formula & space group & case & theory & remark & result \\
\hline
AlSCl & R3m & - & r²SCAN+rVV10 & - & strong-absorption onset (α = 10 μm⁻¹) 5.525 eV; optical reflectivity at a wavelength of 589 nm 11.71 %; index of refraction n for 589 nm light 2.040; Im(ñ) at 589 nm 0.000; index of refraction n for 193 nm light 3.150; Im(ñ) at 193 nm 1.187 \\
Li$_4$NCl & R-3m, rhombohedral & +3% (10-10) biaxial strain & PET-OMat-S+D3(BJ) (machine-learned potential) & - & strain energy per atom 6.362 meV/atom; mean biaxial stress (tension positive) 2.767 GPa \\
barium titanium tin oxide Ba$_2$TiSnO$_6$ & Fm-3m, cubic & -0.75% (001) biaxial strain & DFT-PBEsol & without LO-TO splitting & highest-frequency Γ mode without LO–TO splitting 765 cm-1 \\
infinite-layer CuSrO$_2$ & P4/mmm, tetragonal & +0.75% uniaxial strain parallel to [001] & DFT-r2SCAN & - & volume 13.2 Å3/atom \\
Pd$_2$NiSn intermetallic & P4/mmm, tetragonal & - & DFT-r2SCAN & - & volume 15.0 Å3/atom \\
CsMnCl3 & Pm-3m & -1.5% biaxial strain in the (001) plane & HLE17 & - & maximum spin magnetic moment on a single atom 4.568 μ_B \\
FeCu$_2$Au intermetallic & R-3m, rhombohedral & - & DFT-PBEsol & doubtful: the k-mesh, or the interpolation on it, may be too coarse & magnetocrystalline anisotropy K per atom (K > 0 for an easy axis) 0.055 meV/atom; magnetocrystalline anisotropy energy density (positive for an easy axis) 0.671 MJ/m³ \\
HfPdCu intermetallic & I4mm, tetragonal & - & HISS & - & density of electronic states g(E) within roughly 0.2 eV on either side of the Fermi level 0.264 states/eV per atom; Fermi-surface average of v$_F$ 7.000 10⁵ m/s \\
Ge$_2$SnCl$_7$F & Cm, monoclinic & - & DFT-HSE06 & - & calculated band-gap energy 2.73 eV \\
magnesium zinc molybdenum oxide MgZnMo$_2$O$_8$ & P2, monoclinic & - & DFT-PBEsol & - & ⟨d$_{NN}$⟩ (Mo site, 6-fold coordination) 1.942 Å \\
niobium molybdenum oxide NbMo$_2$O$_8$ & P-3m1, trigonal & - & TASK & - & calculated band-gap energy 0.00 eV \\
HfFe$_4$Pt intermetallic & F-43m, cubic & moments aligned in the same direction & PBEsol+SOC & - & density of electronic states g(E) within roughly 0.2 eV on either side of the Fermi level 0.851 states/eV per atom; maximum spin magnetic moment on a single atom 1.914 μ_B; magnitude of the largest atomic orbital magnetic moment 0.090 μ_B \\